Computed values

When an In atom (bonded to 6 O at 2.12 to 2.30 Å) (the higher in coupling of 2 such) in indium zinc oxide (amorphous, 2 In per 1 Zn) (defect-free, melt-quenched sample 8) is calculated with r²SCAN (remark: such values missed their lab check, which had only other elements; a learned potential made the glass), the quadrupole coupling C_Q of ¹¹⁵In is 190 MHz and the field-gradient asymmetry η is 0.55.